bare Ir(111), surface Ir atom (bonded to 9 Ir, and to C of the adsorbate; 0.1 Å above the adsorbate-free surface's top heavy atom; one of 2 alike) beside reacted GaMe3 (split into CH3Ga (on Ir) and 2 × CH3 (on Ir)), coverage 0.98 per nm² by RPBE ΔSCF on r2SCAN+rVV10 geometries (remark: its lab check passed, but had no case like this; other products may be lower) => core-level Ir 4f7/2 binding energy (from the Fermi level, calibrated to one measured line) 60.50 eV, core-level Ir 4f7/2 binding-energy shift (relative to the substrate's own line) -0.31 eV